Task: estimate the PBEsol on HSE06 geometries result for a pair made of Ga-site Al and Ga-site Fe in hexagonal gallium(III) nitride (charge 0, spin 5/2, about C1 symmetry, nucleus: Ga with 4 N at 1.95 Å, 3.2 Å from the atom with the most spin).
Answer: quadrupole coupling eQVzz/h of ⁶⁹Ga -2.22 MHz and net spin on the atom (in its Voronoi cell) 0.014 electrons